Calculated properties

* amorphous Ga-Zn oxide (Ga:Zn = 2:1), O atom (bonded to 2 Ga and 1 Zn; 2.73 Å from the defect) at an O vacancy holding one H (charge -1; as H on metal; the missing O was bonded to 2 Ga and 1 Zn; nearest metals Ga at 1.8 Å, Ga at 1.9 Å, Ga at 3.1 Å, Ga at 3.1 Å and Zn at 3.3 Å): r²SCAN (remark: not checked against measurements; a learned potential made the glass; metals trap two of the electrons; without the cell's charged background, about 0.2 eV higher per unit of positive charge; with the core hole its sign may differ) initial-state O 1s binding-energy shift (relative to its element's mean in the defect-free film) -0.16 eV, initial-state O 1s binding-energy shift (relative to the same atom without the defect) 0.01 eV
* amorphous In-Ga-Zn-O (In:Ga:Zn = 3:1:1), O atom (bonded to 3 In and 1 Zn; 3.33 Å from the defect) at interstitial H (charge -1; as H on metal; nearest metals Zn at 1.6 Å, In at 1.9 Å, In at 3.0 Å, In at 3.4 Å and In at 3.5 Å): r²SCAN (remark: not checked against measurements; a learned potential made the glass; usually not the lowest form at this charge; without the cell's charged background, about 0.2 eV higher per unit of positive charge; with the core hole its sign may differ) initial-state O 1s binding-energy shift (relative to its element's mean in the defect-free film) 0.04 eV, initial-state O 1s binding-energy shift (relative to the same atom without the defect) 0.17 eV
* amorphous In-Ga-Zn-O (In:Ga:Zn = 2:1:3), O atom (bonded to 2 In and 2 Zn; 3.43 Å from the defect) at interstitial H (charge -1; as a hydroxyl; nearest metals Zn at 2.5 Å, Zn at 2.6 Å, Zn at 2.6 Å, Ga at 2.7 Å and In at 2.7 Å): r²SCAN (remark: not checked against measurements; a learned potential made the glass; it may ionize in a larger cell; metals trap two of the electrons, and in HSE06 such forms are almost never as stable as charge +1; without the cell's charged background, about 0.2 eV higher per unit of positive charge; with the core hole its sign may differ) initial-state O 1s binding-energy shift (relative to its element's mean in the defect-free film) 0.28 eV, initial-state O 1s binding-energy shift (relative to the same atom without the defect) 0.12 eV
* amorphous In-Ga-Zn-O (In:Ga:Zn = 2:1:1), O atom (bonded to 2 Ga; to 1 In and 2 Ga without the defect; 2.58 Å from the defect) at an O vacancy with one H 3.7 Å away (charge -1; as H on metal; the missing O was bonded to 1 In, 1 Ga and 1 Zn; the metals nearest to the vacant site are In at 2.2 Å, In at 2.6 Å, Ga at 3.3 Å, Zn at 3.6 Å and Ga at 3.8 Å): r²SCAN (remark: not checked against measurements; a learned potential made the glass; it may ionize in a larger cell; metals trap two of the electrons, and in HSE06 such forms are almost never as stable as charge +1; includes a lasting rearrangement of the glass; without the cell's charged background, about 0.2 eV higher per unit of positive charge; with the core hole its sign may differ) initial-state O 1s binding-energy shift (relative to its element's mean in the defect-free film) -0.90 eV, initial-state O 1s binding-energy shift (relative to the same atom without the defect) -0.77 eV
* amorphous In-Ga-Zn-O (In:Ga:Zn = 4:1:1), O atom (bonded to 4 In; 2.68 Å from the defect) at an O vacancy holding two H (charge 0; as two H on metals; the missing O was bonded to 3 In; nearest metals In at 2.1 Å, In at 2.2 Å, In at 2.2 Å, In at 3.0 Å and In at 3.4 Å): r²SCAN (remark: not checked against measurements; a learned potential made the glass; with the core hole its sign may differ) initial-state O 1s binding-energy shift (relative to its element's mean in the defect-free film) 0.13 eV, initial-state O 1s binding-energy shift (relative to the same atom without the defect) 0.08 eV
* amorphous Ga-Zn mixed oxide with a molar Ga-to-Zn ratio of 1:5, O atom (bonded to 1 Ga and 3 Zn; 2.81 Å from the defect) at an O vacancy with one H 2.1 Å away (charge -1; as H on metal; the missing O was bonded to 1 Ga and 2 Zn; the metals nearest to the vacant site are Ga at 1.4 Å, Zn at 1.7 Å, Zn at 1.7 Å, Zn at 2.9 Å and Ga at 3.2 Å): r²SCAN (remark: not checked against measurements; a learned potential made the glass; metals trap two of the electrons, and in HSE06 such forms are almost never as stable as charge +1; without the cell's charged background, about 0.2 eV higher per unit of positive charge; with the core hole its sign may differ) initial-state O 1s binding-energy shift (relative to its element's mean in the defect-free film) 0.03 eV, initial-state O 1s binding-energy shift (relative to the same atom without the defect) -0.29 eV
* amorphous In-Ga mixed oxide with a molar In-to-Ga ratio of 2:1, O atom (bonded to 4 In; 3.71 Å from the defect) at interstitial H (charge -1; as a hydroxyl; nearest metals Ga at 2.3 Å, In at 2.4 Å, In at 2.5 Å, In at 2.7 Å and In at 2.8 Å): r²SCAN (remark: not checked against measurements; a learned potential made the glass; it may ionize in a larger cell; metals trap two of the electrons, and in HSE06 such forms are almost never as stable as charge +1; without the cell's charged background, about 0.2 eV higher per unit of positive charge; with the core hole its sign may differ) initial-state O 1s binding-energy shift (relative to its element's mean in the defect-free film) -0.02 eV, initial-state O 1s binding-energy shift (relative to the same atom without the defect) 0.25 eV
* amorphous In-Ga-Zn-O (In:Ga:Zn = 1:1:2), O atom (bonded to 1 Ga and 3 Zn; 3.06 Å from the defect) (the lower in shift of 2 such) at interstitial H (charge -1; as H on metal; nearest metals Zn at 1.6 Å, In at 1.9 Å, Ga at 2.5 Å, Ga at 3.0 Å and Ga at 3.4 Å): r²SCAN (remark: not checked against measurements; a learned potential made the glass; usually not the lowest form at this charge; includes a lasting rearrangement of the glass; without the cell's charged background, about 0.2 eV higher per unit of positive charge; with the core hole its sign may differ) initial-state O 1s binding-energy shift (relative to its element's mean in the defect-free film) -0.16 eV, initial-state O 1s binding-energy shift (relative to the same atom without the defect) 0.03 eV
* amorphous In-Ga-Zn-O (In:Ga:Zn = 5:1:6), O atom (bonded to 4 In; 3.55 Å from the defect) at interstitial H (charge +1; as a hydroxyl; nearest metals Ga at 2.4 Å, In at 2.6 Å, Zn at 2.9 Å, In at 3.1 Å and In at 3.2 Å): r²SCAN (remark: not checked against measurements; a learned potential made the glass; without the cell's charged background, about 0.2 eV higher per unit of positive charge; with the core hole its sign may differ) initial-state O 1s binding-energy shift (relative to its element's mean in the defect-free film) 0.16 eV, initial-state O 1s binding-energy shift (relative to the same atom without the defect) -0.04 eV
* amorphous In-Ga mixed oxide with a molar In-to-Ga ratio of 1:1, O atom (bonded to 2 In and 1 Ga; 3.49 Å from the defect) at an O vacancy holding two H (charge +2; as one H on metal and a hydroxyl; the missing O was bonded to 3 Ga; nearest metals Ga at 1.9 Å, Ga at 2.0 Å, Ga at 2.4 Å, In at 3.3 Å and Ga at 3.3 Å): r²SCAN (remark: not checked against measurements; a learned potential made the glass; without the cell's charged background, about 0.2 eV higher per unit of positive charge; with the core hole its sign may differ) initial-state O 1s binding-energy shift (relative to its element's mean in the defect-free film) -0.02 eV, initial-state O 1s binding-energy shift (relative to the same atom without the defect) 0.30 eV
* amorphous In-Ga-Zn-O (In:Ga:Zn = 2:1:2), O atom (bonded to 3 In and 1 Zn; 2.56 Å from the defect) at interstitial H (charge -1; as H on metal; nearest metals Zn at 1.6 Å, In at 2.1 Å, In at 2.6 Å, In at 3.0 Å and In at 3.4 Å): r²SCAN (remark: not checked against measurements; a learned potential made the glass; usually not the lowest form at this charge; without the cell's charged background, about 0.2 eV higher per unit of positive charge; with the core hole its sign may differ) initial-state O 1s binding-energy shift (relative to its element's mean in the defect-free film) -0.05 eV, initial-state O 1s binding-energy shift (relative to the same atom without the defect) -0.28 eV
* amorphous Ga-Zn oxide (Ga:Zn = 1:1), O atom (bonded to 1 Ga and 2 Zn; to 1 Ga and 3 Zn without the defect; 3.28 Å from the defect) at an O vacancy (charge +2; the missing O was bonded to 2 Ga and 2 Zn; nearest metals Ga at 1.9 Å, Zn at 2.2 Å, Zn at 2.3 Å, Ga at 3.3 Å and Zn at 3.6 Å): r²SCAN (remark: not checked against measurements; a learned potential made the glass; includes a lasting rearrangement of the glass; without the cell's charged background, about 0.2 eV higher per unit of positive charge; with the core hole its sign may differ) initial-state O 1s binding-energy shift (relative to its element's mean in the defect-free film) -0.45 eV, initial-state O 1s binding-energy shift (relative to the same atom without the defect) -0.83 eV
* amorphous Ga-Zn mixed oxide with a molar Ga-to-Zn ratio of 5:1, O atom (bonded to 3 Ga; 3.36 Å from the defect) at an O vacancy (charge +2; the missing O was bonded to 3 Ga; nearest metals Ga at 2.6 Å, Ga at 2.7 Å, Ga at 2.8 Å, Ga at 3.0 Å and Ga at 3.4 Å): r²SCAN (remark: not checked against measurements; a learned potential made the glass; without the cell's charged background, about 0.2 eV higher per unit of positive charge; with the core hole its sign may differ) initial-state O 1s binding-energy shift (relative to its element's mean in the defect-free film) 0.10 eV, initial-state O 1s binding-energy shift (relative to the same atom without the defect) 0.07 eV
* amorphous In-Zn mixed oxide with a molar In-to-Zn ratio of 1:1, O atom (bonded to 4 In; 3.98 Å from the defect) at an O vacancy (charge 0; the missing O was bonded to 1 In and 3 Zn; nearest metals In at 1.9 Å, Zn at 2.0 Å, Zn at 2.3 Å, Zn at 2.4 Å and In at 2.9 Å): r²SCAN (remark: not checked against measurements; a learned potential made the glass; it may ionize in a larger cell; with the core hole its sign may differ) initial-state O 1s binding-energy shift (relative to its element's mean in the defect-free film) -0.32 eV, initial-state O 1s binding-energy shift (relative to the same atom without the defect) -0.14 eV
* amorphous In-Ga-Zn-O (In:Ga:Zn = 3:2:1), O atom (bonded to 2 In and 2 Ga; 2.62 Å from the defect) at an O vacancy holding one H (charge -1; as H on metal; the missing O was bonded to 2 In, 1 Ga and 1 Zn; nearest metals Ga at 1.9 Å, Zn at 2.1 Å, In at 2.2 Å, In at 2.4 Å and In at 3.6 Å): r²SCAN (remark: not checked against measurements; a learned potential made the glass; it may ionize in a larger cell; metals trap two of the electrons, and in HSE06 such forms are almost never as stable as charge +1; without the cell's charged background, about 0.2 eV higher per unit of positive charge; with the core hole its sign may differ) initial-state O 1s binding-energy shift (relative to its element's mean in the defect-free film) -0.17 eV, initial-state O 1s binding-energy shift (relative to the same atom without the defect) -0.03 eV
* amorphous In-Ga-Zn-O (In:Ga:Zn = 1:3:2), O atom (bonded to 2 Ga and 2 Zn; to 2 Ga and 1 Zn without the defect; 3.88 Å from the defect) at interstitial H (charge -1; as a hydroxyl; nearest metals Zn at 2.4 Å, Zn at 2.4 Å, Zn at 2.4 Å, Ga at 2.6 Å and In at 2.7 Å): r²SCAN (remark: not checked against measurements; a learned potential made the glass; metals trap two of the electrons, and in HSE06 such forms are almost never as stable as charge +1; includes a lasting rearrangement of the glass; without the cell's charged background, about 0.2 eV higher per unit of positive charge; with the core hole its sign may differ) initial-state O 1s binding-energy shift (relative to its element's mean in the defect-free film) 0.72 eV, initial-state O 1s binding-energy shift (relative to the same atom without the defect) 0.75 eV
* low-density non-crystalline InGaZnO4 (mass density 5.53 g/cm³), O atom (bonded to 3 In and 1 Zn; 3.81 Å from the defect) at an O vacancy with one H 2.5 Å away (charge -1; as H on metal; the missing O was bonded to 4 In; the metals nearest to the vacant site are In at 1.9 Å, In at 2.0 Å, In at 2.5 Å, In at 2.7 Å and Ga at 3.6 Å): r²SCAN (remark: not checked against measurements; a learned potential made the glass; metals trap two of the electrons, and in HSE06 such forms are almost never as stable as charge +1; includes a lasting rearrangement of the glass; without the cell's charged background, about 0.2 eV higher per unit of positive charge; with the core hole its sign may differ) initial-state O 1s binding-energy shift (relative to its element's mean in the defect-free film) 0.72 eV, initial-state O 1s binding-energy shift (relative to the same atom without the defect) 0.32 eV
* amorphous In-Ga-Zn oxide (In:Ga:Zn = 1:2:1), O atom (bonded to 1 In, 2 Ga and 1 Zn; 3.20 Å from the defect) at interstitial H (charge +1; as a hydroxyl; nearest metals Zn at 2.2 Å, Zn at 2.6 Å, Ga at 2.7 Å, Ga at 2.8 Å and In at 2.9 Å): r²SCAN (remark: not checked against measurements; a learned potential made the glass; without the cell's charged background, about 0.2 eV higher per unit of positive charge; with the core hole its sign may differ) initial-state O 1s binding-energy shift (relative to its element's mean in the defect-free film) 0.59 eV, initial-state O 1s binding-energy shift (relative to the same atom without the defect) 0.07 eV
* amorphous In-Zn mixed oxide with a molar In-to-Zn ratio of 5:1, O atom (bonded to 3 In and 1 Zn; 1.63 Å from the defect) at an O vacancy holding two H (charge 0; as two H on metals; the missing O was bonded to 3 In; nearest metals In at 1.8 Å, In at 2.2 Å, In at 2.3 Å, In at 3.1 Å and In at 3.3 Å): r²SCAN (remark: not checked against measurements; a learned potential made the glass; includes a lasting rearrangement of the glass; with the core hole its sign may differ) initial-state O 1s binding-energy shift (relative to its element's mean in the defect-free film) 0.66 eV, initial-state O 1s binding-energy shift (relative to the same atom without the defect) 0.22 eV
* amorphous In-Ga-Zn-O (In:Ga:Zn = 2:3:1), O atom (neighbours Ga at 1.81 Å (which has 4 O), Zn at 1.90 Å (4 O), Zn at 2.00 Å (3 O); 3.02 Å from the defect) at an O vacancy (charge 0; the missing O was bonded to 2 In, 1 Ga and 1 Zn; nearest metals Zn at 1.4 Å, In at 1.8 Å, In at 2.3 Å, Ga at 2.7 Å and Ga at 3.8 Å): r²SCAN (remark: not checked against measurements; a learned potential made the glass; with the core hole its sign may differ) initial-state O 1s binding-energy shift (relative to its element's mean in the defect-free film) -0.17 eV, initial-state O 1s binding-energy shift (relative to the same atom without the defect) -0.87 eV
* amorphous In-Zn mixed oxide with a molar In-to-Zn ratio of 1:2, O atom (bonded to 2 In and 2 Zn; 3.27 Å from the defect) at an O vacancy (charge +2; the missing O was bonded to 1 In and 3 Zn; nearest metals Zn at 2.0 Å, Zn at 2.1 Å, Zn at 2.5 Å, In at 2.8 Å and In at 2.9 Å): r²SCAN (remark: not checked against measurements; a learned potential made the glass; includes a lasting rearrangement of the glass; without the cell's charged background, about 0.2 eV higher per unit of positive charge; with the core hole its sign may differ) initial-state O 1s binding-energy shift (relative to its element's mean in the defect-free film) 0.73 eV, initial-state O 1s binding-energy shift (relative to the same atom without the defect) 0.56 eV
* amorphous In-Ga-Zn-O (In:Ga:Zn = 1:1:4), O atom (bonded to 1 In, 1 Ga and 1 Zn; 3.87 Å from the defect) at interstitial H (charge -1; as H on metal; nearest metals Zn at 1.6 Å, Ga at 2.2 Å, Ga at 2.6 Å, Ga at 3.0 Å and Zn at 3.1 Å): r²SCAN (remark: not checked against measurements; a learned potential made the glass; usually not the lowest form at this charge; includes a lasting rearrangement of the glass; without the cell's charged background, about 0.2 eV higher per unit of positive charge; with the core hole its sign may differ) initial-state O 1s binding-energy shift (relative to its element's mean in the defect-free film) -0.04 eV, initial-state O 1s binding-energy shift (relative to the same atom without the defect) -0.38 eV
* amorphous In-Zn mixed oxide with a molar In-to-Zn ratio of 1:5, O atom (bonded to 4 Zn; 2.47 Å from the defect) at interstitial H (charge -1; as H on metal; nearest metals Zn at 1.7 Å, Zn at 1.7 Å, Zn at 1.7 Å, Zn at 3.3 Å and Zn at 3.4 Å): r²SCAN (remark: not checked against measurements; a learned potential made the glass; usually not the lowest form at this charge; without the cell's charged background, about 0.2 eV higher per unit of positive charge; with the core hole its sign may differ) initial-state O 1s binding-energy shift (relative to its element's mean in the defect-free film) -0.65 eV, initial-state O 1s binding-energy shift (relative to the same atom without the defect) -0.65 eV
* amorphous In-Ga-Zn-O (In:Ga:Zn = 3:1:2), O atom (bonded to 3 In and 1 Zn; 3.69 Å from the defect) at an O vacancy (charge +2; the missing O was bonded to 2 In and 1 Zn; nearest metals Zn at 2.2 Å, In at 2.3 Å, In at 2.4 Å, Zn at 2.7 Å and In at 3.0 Å): r²SCAN (remark: not checked against measurements; a learned potential made the glass; includes a lasting rearrangement of the glass; without the cell's charged background, about 0.2 eV higher per unit of positive charge; with the core hole its sign may differ) initial-state O 1s binding-energy shift (relative to its element's mean in the defect-free film) -0.01 eV, initial-state O 1s binding-energy shift (relative to the same atom without the defect) 0.20 eV
* amorphous In-Zn mixed oxide with a molar In-to-Zn ratio of 2:1, O atom (bonded to 2 In and 2 Zn; 3.12 Å from the defect) at an O vacancy holding one H (charge -1; as H on metal; the missing O was bonded to 3 In; nearest metals In at 1.8 Å, In at 2.0 Å, In at 3.0 Å, In at 3.5 Å and Zn at 3.5 Å): r²SCAN (remark: not checked against measurements; a learned potential made the glass; it may ionize in a larger cell; metals trap two of the electrons, and in HSE06 such forms are almost never as stable as charge +1; includes a lasting rearrangement of the glass; without the cell's charged background, about 0.2 eV higher per unit of positive charge; with the core hole its sign may differ) initial-state O 1s binding-energy shift (relative to its element's mean in the defect-free film) -0.27 eV, initial-state O 1s binding-energy shift (relative to the same atom without the defect) -0.39 eV
* amorphous In-Ga-Zn-O (In:Ga:Zn = 1:3:6), O atom (bonded to 2 Ga and 2 Zn; to 1 Ga and 2 Zn without the defect; 3.21 Å from the defect) at interstitial H (charge -1; as a hydroxyl; nearest metals Zn at 2.2 Å, Zn at 2.4 Å, Ga at 2.4 Å, Zn at 2.7 Å and Zn at 2.8 Å): r²SCAN (remark: not checked against measurements; a learned potential made the glass; metals trap two of the electrons, and in HSE06 such forms are almost never as stable as charge +1; includes a lasting rearrangement of the glass; without the cell's charged background, about 0.2 eV higher per unit of positive charge; with the core hole its sign may differ) initial-state O 1s binding-energy shift (relative to its element's mean in the defect-free film) 0.52 eV, initial-state O 1s binding-energy shift (relative to the same atom without the defect) 0.64 eV
* amorphous In-Ga mixed oxide with a molar In-to-Ga ratio of 3:1, O atom (bonded to 4 In; 3.31 Å from the defect) at an O vacancy (charge +2; the missing O was bonded to 2 In and 1 Ga; nearest metals Ga at 2.0 Å, In at 2.5 Å, In at 3.0 Å, In at 3.2 Å and Ga at 3.4 Å): r²SCAN (remark: not checked against measurements; a learned potential made the glass; includes a lasting rearrangement of the glass; without the cell's charged background, about 0.2 eV higher per unit of positive charge; with the core hole its sign may differ) initial-state O 1s binding-energy shift (relative to its element's mean in the defect-free film) 0.14 eV, initial-state O 1s binding-energy shift (relative to the same atom without the defect) -0.11 eV
* amorphous Ga2O3, O atom (bonded to 3 Ga; 3.39 Å from the defect) at an O vacancy with one H 2.4 Å away (charge -1; as H on metal; the missing O was bonded to 4 Ga; the metals nearest to the vacant site are Ga at 1.2 Å, Ga at 1.5 Å, Ga at 3.2 Å, Ga at 3.4 Å and Ga at 3.4 Å): r²SCAN (remark: not checked against measurements; a learned potential made the glass; metals trap two of the electrons; without the cell's charged background, about 0.2 eV higher per unit of positive charge; with the core hole its sign may differ) initial-state O 1s binding-energy shift (relative to its element's mean in the defect-free film) 0.26 eV, initial-state O 1s binding-energy shift (relative to the same atom without the defect) -0.04 eV
* amorphous In-Zn mixed oxide with a molar In-to-Zn ratio of 1:3, O atom (bonded to 4 Zn; 3.31 Å from the defect) at interstitial H (charge -1; as H on metal; nearest metals Zn at 1.6 Å, Zn at 1.7 Å, Zn at 2.7 Å, In at 2.9 Å and Zn at 3.2 Å): r²SCAN (remark: not checked against measurements; a learned potential made the glass; usually not the lowest form at this charge; includes a lasting rearrangement of the glass; without the cell's charged background, about 0.2 eV higher per unit of positive charge; with the core hole its sign may differ) initial-state O 1s binding-energy shift (relative to its element's mean in the defect-free film) -0.28 eV, initial-state O 1s binding-energy shift (relative to the same atom without the defect) -0.04 eV
* amorphous Ga-Zn mixed oxide with a molar Ga-to-Zn ratio of 1:2, O atom (bonded to 2 Ga and 1 Zn; 2.88 Å from the defect) at an O vacancy holding two H (charge +2; as one H on metal and a hydroxyl; the missing O was bonded to 4 Zn; nearest metals Zn at 1.8 Å, Zn at 1.9 Å, Zn at 2.1 Å, Zn at 2.4 Å and Zn at 3.4 Å): r²SCAN (remark: not checked against measurements; a learned potential made the glass; without the cell's charged background, about 0.2 eV higher per unit of positive charge; with the core hole its sign may differ) initial-state O 1s binding-energy shift (relative to its element's mean in the defect-free film) -0.08 eV, initial-state O 1s binding-energy shift (relative to the same atom without the defect) -0.02 eV
* amorphous In2O3, O atom (bonded to 4 In; 3.71 Å from the defect) at interstitial H (charge -1; as a hydroxyl; nearest metals In at 2.6 Å, In at 2.7 Å, In at 2.7 Å, In at 2.9 Å and In at 2.9 Å): r²SCAN (remark: not checked against measurements; a learned potential made the glass; metals trap two of the electrons, and in HSE06 such forms are almost never as stable as charge +1; includes a lasting rearrangement of the glass; without the cell's charged background, about 0.2 eV higher per unit of positive charge; with the core hole its sign may differ) initial-state O 1s binding-energy shift (relative to its element's mean in the defect-free film) -0.27 eV, initial-state O 1s binding-energy shift (relative to the same atom without the defect) -0.15 eV
* amorphous In-Ga-Zn oxide (In:Ga:Zn = 10:1:1), O atom (bonded to 3 In and 1 Zn; to 3 In without the defect; 2.79 Å from the defect) at interstitial H (charge -1; as H on metal; nearest metals In at 1.8 Å, In at 2.8 Å, Zn at 2.9 Å, Ga at 3.2 Å and In at 3.2 Å): r²SCAN (remark: not checked against measurements; a learned potential made the glass; usually not the lowest form at this charge; includes a lasting rearrangement of the glass; without the cell's charged background, about 0.2 eV higher per unit of positive charge; with the core hole its sign may differ) initial-state O 1s binding-energy shift (relative to its element's mean in the defect-free film) -0.22 eV, initial-state O 1s binding-energy shift (relative to the same atom without the defect) -0.01 eV